PET-OMat-S (machine-learned potential) run on Ta-V-Fe compound Ta2VFe (#221) finished: shear modulus (Hill average) = 69.09 GPa, Young's modulus (Hill average) = 185.7 GPa, elastic constant C11 = 306.8 GPa, elastic constant C12 = 144.4 GPa, elastic constant C44 = 62.01 GPa, highest zone-centre vibration of the computed cell = 289.9 cm⁻¹
DFT (r2SCAN) run on ordered Hg0.25Mg0.75Te (#25) finished: shear modulus (Hill average) = 13.58 GPa, Young's modulus (Hill average) = 36.43 GPa, highest zone-centre vibration of the computed cell = 276.1 cm⁻¹, Poisson's ratio (Hill average) = 0.341, longitudinal speed of sound in a polycrystal = 3.439 km/s, transverse speed of sound in a polycrystal = 1.690 km/s
DFT-PBEsol run on AgHg2AlTe4 (silver mercury aluminum telluride) (#121) finished: shear modulus (Hill average) = 15.61 GPa, Young's modulus (Hill average) = 42.05 GPa, elastic constant C11 = 59.25 GPa, elastic constant C12 = 39.17 GPa, elastic constant C13 = 39.46 GPa
MACE-MPA-0 (machine-learned potential) run on Cu4Cd2Ge2SeSTe6 (Cm) finished: shear modulus (Hill average) = 16.58 GPa, Young's modulus (Hill average) = 44.23 GPa, highest zone-centre vibration of the computed cell = 271.6 cm⁻¹, energy of mixing from Cu2CdGeSeTe3 and Cu2CdGeSTe3 in the Cm structure = 0.391 meV/atom, Poisson's ratio (Hill average) = 0.334, longitudinal speed of sound in a polycrystal = 3.445 km/s
PBE0-1/3 run on MgIn2Se2Te2 (#5) finished: shear modulus (Hill average) = 14.92 GPa, Young's modulus (Hill average) = 37.82 GPa, Poisson's ratio (Hill average) = 0.268, longitudinal speed of sound in a polycrystal = 3.099 km/s, transverse speed of sound in a polycrystal = 1.745 km/s, elastic Debye temperature = 181.5 K
PET-OMAD-S (machine-learned potential) run on SrPb3Ge2Se8 (#5) finished: shear modulus (Hill average) = 11.51 GPa, Young's modulus (Hill average) = 29.92 GPa, highest zone-centre vibration of the computed cell = 267.0 cm⁻¹, energy of mixing from Sr2GeSe4 and Pb2GeSe4 in the Ama2 structure = -5.366 meV/atom, Poisson's ratio (Hill average) = 0.300, longitudinal speed of sound in a polycrystal = 2.508 km/s
PET-OMat-S (machine-learned potential) run on Y-Ni-Al-Tl compound Y2Ni6Al3Tl (#12) finished: shear modulus (Hill average) = 56.83 GPa, Young's modulus (Hill average) = 146.8 GPa, highest zone-centre vibration of the computed cell = 408.6 cm⁻¹, energy of mixing from YNi3Al2 and YNi3Tl2 in the Cmmm structure = 3.533 meV/atom, Poisson's ratio (Hill average) = 0.291, longitudinal speed of sound in a polycrystal = 5.181 km/s
PET-OMat-S (machine-learned potential) run on Mo8IrRuPt4Ni2 (#44) finished: shear modulus (Hill average) = 93.28 GPa, Young's modulus (Hill average) = 249.4 GPa, highest zone-centre vibration of the computed cell = 238.9 cm⁻¹, energy of mixing from Mo4RuPt2Ni and Mo4IrPt2Ni in the Amm2 structure = 0.188 meV/atom, Poisson's ratio (Hill average) = 0.337, longitudinal speed of sound in a polycrystal = 5.251 km/s
PET-OMat-S (machine-learned potential) run on CdIn2SnAs4 (cadmium indium tin arsenide) (#121) finished: shear modulus (Hill average) = 22.73 GPa, Young's modulus (Hill average) = 58.55 GPa, elastic constant C11 = 65.34 GPa, elastic constant C12 = 36.14 GPa, elastic constant C13 = 36.53 GPa, elastic constant C33 = 65.12 GPa
PET-OMAD-S+D3(BJ) (machine-learned potential) run on InGaAl2Se6 (indium gallium aluminum selenide) (#8) finished: shear modulus (Hill average) = 14.41 GPa, Young's modulus (Hill average) = 38.88 GPa, highest zone-centre vibration of the computed cell = 402.0 cm⁻¹, energy of mixing from InAlSe3 and GaAlSe3 in the Cmc21 structure = 3.588 meV/atom, Poisson's ratio (Hill average) = 0.349
DFT-PBEsol run on HfZr3Mn4Rh4Ge4 (P-43m) finished: shear modulus (Hill average) = 83.02 GPa, Young's modulus (Hill average) = 219.6 GPa, highest zone-centre vibration of the computed cell = 271.6 cm⁻¹, energy of mixing from ZrMnRhGe and HfMnRhGe in the F-43m structure = -0.360 meV/atom, Poisson's ratio (Hill average) = 0.323, longitudinal speed of sound in a polycrystal = 5.637 km/s
PET-OMat-S (machine-learned potential) run on Ir-Ag-Rh compound Ir8Ag5Rh (#38) finished: shear modulus (Hill average) = 80.45 GPa, Young's modulus (Hill average) = 210.6 GPa, highest zone-centre vibration of the computed cell = 201.8 cm⁻¹, energy of mixing from Ir4Rh3 and Ir4Ag3 in the I4/mmm structure = 57.98 meV/atom, Poisson's ratio (Hill average) = 0.309, longitudinal speed of sound in a polycrystal = 4.196 km/s
SevenNet-0 (machine-learned potential) run on TiIrO4 (I41md) finished: shear modulus (Hill average) = 60.87 GPa, Young's modulus (Hill average) = 167.2 GPa, elastic constant C11 = 398.7 GPa, elastic constant C12 = 54.43 GPa, elastic constant C13 = 190.9 GPa, elastic constant C33 = 312.7 GPa
EAM (force field) run on Pd-Fe-Cu-Ni compound PdFe3CuNi2 (#1) finished: shear modulus (Hill average) = 37.14 GPa, Young's modulus (Hill average) = 102.5 GPa, highest zone-centre vibration of the computed cell = 257.9 cm⁻¹, Poisson's ratio (Hill average) = 0.380, longitudinal speed of sound in a polycrystal = 4.630 km/s, transverse speed of sound in a polycrystal = 2.035 km/s
Stillinger-Weber (force field) run on CdZn4SSe4 (#119) finished: shear modulus (Hill average) = 30.76 GPa, Young's modulus (Hill average) = 80.06 GPa, elastic constant C11 = 109.7 GPa, elastic constant C12 = 40.28 GPa, elastic constant C13 = 51.05 GPa, elastic constant C33 = 100.7 GPa
MACE-MPA-0 (machine-learned potential) run on Zr2RhCo (Cmcm) finished: shear modulus (Hill average) = 38.34 GPa, Young's modulus (Hill average) = 105.0 GPa, highest zone-centre vibration of the computed cell = 198.3 cm⁻¹, Poisson's ratio (Hill average) = 0.369, longitudinal speed of sound in a polycrystal = 4.764 km/s, transverse speed of sound in a polycrystal = 2.170 km/s
MACE-MPA-0 (machine-learned potential) run on Mn3Fe3Co5Si5 (manganese iron cobalt silicide) (#160) finished: shear modulus (Hill average) = 112.5 GPa, Young's modulus (Hill average) = 283.1 GPa, elastic constant C11 = 379.3 GPa, elastic constant C12 = 118.5 GPa, elastic constant C13 = 87.56 GPa, elastic constant C33 = 408.4 GPa
DFT-PBEsol run on 9R perovskite barium metasilicate finished: shear modulus (Hill average) = 93.25 GPa, Young's modulus (Hill average) = 231.0 GPa, elastic constant C11 = 272.9 GPa, elastic constant C12 = 97.02 GPa, elastic constant C13 = 46.00 GPa, elastic constant C33 = 408.2 GPa
MACE-MPA-0 (machine-learned potential) run on Ba2SnSiS6 (#5) finished: shear modulus (Hill average) = 10.02 GPa, Young's modulus (Hill average) = 26.70 GPa, highest zone-centre vibration of the computed cell = 530.1 cm⁻¹, Poisson's ratio (Hill average) = 0.333, longitudinal speed of sound in a polycrystal = 3.327 km/s, transverse speed of sound in a polycrystal = 1.666 km/s
MACE-MPA-0 (machine-learned potential) run on Na3LiNpO5 (Cm) finished: shear modulus (Hill average) = 35.41 GPa, Young's modulus (Hill average) = 86.04 GPa, highest zone-centre vibration of the computed cell = 645.6 cm⁻¹, energy of mixing from Na4NpO5 and Li4NpO5 in the I4/m structure = 7.245 meV/atom, Poisson's ratio (Hill average) = 0.215, longitudinal speed of sound in a polycrystal = 4.429 km/s
PET-OMat-S (machine-learned potential) run on Fe5As (iron arsenide) (#65) finished: shear modulus (Hill average) = 62.90 GPa, Young's modulus (Hill average) = 159.4 GPa, Poisson's ratio (Hill average) = 0.267, longitudinal speed of sound in a polycrystal = 4.891 km/s, transverse speed of sound in a polycrystal = 2.758 km/s, elastic Debye temperature = 400.6 K
PET-MAD-S 1.6 (machine-learned potential) run on BaSr2Cd6N6 (barium strontium cadmium nitride) (#162) finished: shear modulus (Hill average) = 49.56 GPa, Young's modulus (Hill average) = 126.3 GPa, highest zone-centre vibration of the computed cell = 442.9 cm⁻¹, energy of mixing from SrCd2N2 and BaCd2N2 in the P-3m1 structure = 10.12 meV/atom, Poisson's ratio (Hill average) = 0.274, longitudinal speed of sound in a polycrystal = 4.787 km/s
r2SCAN+D3(BJ) run on Li2IrI2Br4 (C2/m) finished: shear modulus (Hill average) = 6.92 GPa, Young's modulus (Hill average) = 18.42 GPa, Poisson's ratio (Hill average) = 0.331
MEAM (force field) run on Mn5Co (P-62m) finished: shear modulus (Hill average) = 39.35 GPa, Young's modulus (Hill average) = 108.5 GPa, elastic constant C11 = 207.5 GPa, elastic constant C12 = 128.0 GPa, elastic constant C13 = 109.2 GPa, elastic constant C33 = 226.3 GPa